- gaseous NbF5(OMe2), name: (dimethyl ether)pentafluoroniobium: ωB97M-V without VV10//ωB97X-D3(BJ) (remark: not checked against measurements) α_iso (static, electronic) 10.8 Å³
- gaseous Hf(OMe)4(py), name: tetramethoxo(pyridine)hafnium: ωB97M-V without VV10//ωB97X-D3(BJ) (remark: not checked against measurements) α_iso (static, electronic) 25.9 Å³
- gaseous CoCp(PF3), name: (cyclopentadienyl)(trifluorophosphine)cobalt: ωB97M-V without VV10//ωB97X-D3(BJ) (remark: not checked against measurements) α_iso (static, electronic) 15.6 Å³
- gaseous La(vinyl)3, name: trivinyllanthanum: ωB97M-V without VV10//ωB97X-D3(BJ) (remark: not checked against measurements) α_iso (static, electronic) 18.1 Å³
- gaseous Si(GeH3)(NMe2)3, name: tris(dimethylamino)(germyl)silane: ωB97M-V without VV10//ωB97X-D3(BJ) (remark: not checked against measurements) α_iso (static, electronic) 24.0 Å³